When an O atom (bonded to 1 In, 1 Ga and 1 Zn; 3.12 Å from the defect) at an O vacancy (charge +2; the missing O was bonded to 3 In and 1 Ga; nearest metals In at 2.1 Å, Ga at 2.3 Å, In at 2.5 Å, In at 3.0 Å and Ga at 3.3 Å) in amorphous InGaZnO4 is calculated with LAK on r2SCAN geometries (remark: such values missed their lab check; a learned potential made the glass; includes a lasting rearrangement of the glass), the ¹⁷O C_Q is 4.95 MHz.

We ran ωB97M-V//ωB97X-D3(BJ) on the gas-phase fragmentation of the rearranged TiCl$_3$(OCH$_2$CF$_3$)⁺ cation to Cl⁺ and neutral TiCl$_2$(OCH$_2$CF$_3$) (remark: not checked against measurements) and found that its dissociation energy at 0 K is 6.03 eV.

When a random distribution of calcium vacancies in CaSi$_2$ (space group R-3m) (6.1 per 100 lattice sites, or 18% of the Ca sites) is calculated with GGA-PBEsol, the g(E$_F$), electronic density of states per atom at the Fermi level is 0.22 states/(eV atom).

When the reaction CH3C(N)N* → CH3CN* + N* on Co(0001) is calculated with r2SCAN+rVV10//rev-vdW-DF2 (remark: the same calculation in rev-vdW-DF2 missed its lab check; the program warned about an electronic state), the activation energy (E$_a$) relative to the adsorbed reactant state is 1.06 eV.

When H$_2$O adsorbate on the silicon-terminated (111) face of TiSi$_2$ in the C54 structure is calculated with r2SCAN+rVV10//rev-vdW-DF2 (remark: the same calculation in rev-vdW-DF2 missed its lab check), the adsorption energy E$_{ads}$ (negative = bound) is -0.42 eV.

We ran ωB97M-V//ωB97X-D3(BJ) on the gas-phase dissociation Si(O)MeF⁺ → SiOF + CH3⁺ (remark: not checked against measurements) and found that its dissociation energy at 0 K is 3.14 eV.

We ran DD-r2SCAN on interstitial chlorine diffusion in diamond-cubic Ge (space group Fd-3m) (path: the lowest for long-range travel, charge +1) (remark: a rival form or path lies close; the same calculation in r2SCAN missed its lab check) and found that its ΔV$_m$ (> 0 if the migration barrier rises under compression) is 3.5 Å³, its minimum ∂E$_m$/∂ε$_{biax}$ over orientations, (001) plane, tensile strain positive is -44 meV/%, its strain derivative of the migration barrier for biaxial strain in the (001) plane (tensile positive), maximum over orientations is 25 meV/%, its lower limit over orientations of the slope of hopping barrier versus tensile strain, uniaxial loading along [110] is -61 meV/% and its max. dE_m/dε over orientations (uniaxial stress ∥ [110], tensile ε > 0) is 41 meV/%.

We ran r2SCAN+rVV10 on HBr/anatase-TiO$_2$(101), clean surface (coverage 0.86 per nm², reacted: split into Br (on Ti) and H (on O), 1 Br-H bond opened) (remark: not checked against measurements; other products may be lower) and found that its adsorption energy of the reacted state relative to the gas-phase molecule (negative if exothermic) is -1.14 eV.